{"formula": "amorphous In88Ga6Si6 oxide", "xc": "r2SCAN+rVV10", "remark": "a learned potential made the glass", "harmonic phonon specific heat at 100 K [J g⁻¹ K⁻¹]": 0.170, "harmonic phonon specific heat at 150 K [J g⁻¹ K⁻¹]": 0.245, "harmonic phonon specific heat at 200 K [J g⁻¹ K⁻¹]": 0.302, "harmonic phonon specific heat at 250 K [J g⁻¹ K⁻¹]": 0.344, "harmonic phonon specific heat at 300 K [J g⁻¹ K⁻¹]": 0.374, "harmonic phonon specific heat at 400 K [J g⁻¹ K⁻¹]": 0.412}